In the lab, BaCN2 (phase not stated) shows a formation enthalpy of -63.6 kcal/mol, or -0.689 eV/atom (298 K). DFT (PBEsol) predicts that barium carbodiimide (space group P63/mmc) has a formation energy of -0.83 eV per atom.